First-principles data

PBEsol, harmonic predicts that AgBiTe2 in Fd-3m, no. 227 has a lowest zone-centre optic phonon wavenumber calculated with PBEsol (negative when imaginary) of 24 1/cm, an ω_max(Γ) (PBEsol, no NAC) of 121 1/cm, a min ω_ph(q) over cell-doubling q (PBEsol, < 0 if imaginary) of 24 1/cm, a PBEsol minimum phonon frequency ω_min (negative if imaginary, otherwise set to 0) of 0 1/cm, a maximum phonon frequency (PBEsol) of 129 1/cm and an average phonon frequency (PBEsol) of 77 1/cm.

PBEsol, harmonic gives LaRh3Ga2 in P6/mmm, no. 191 (element: La) a lowest zone-centre optic phonon wavenumber calculated with PBEsol (negative when imaginary) of 22 1/cm, an ω_max(Γ) (PBEsol, no NAC) of 291 1/cm, a min ω_ph(q) over cell-doubling q (PBEsol, < 0 if imaginary) of -25 1/cm, a PBEsol minimum phonon frequency ω_min (negative if imaginary, otherwise set to 0) of -25 1/cm and a maximum phonon frequency (PBEsol) of 320 1/cm.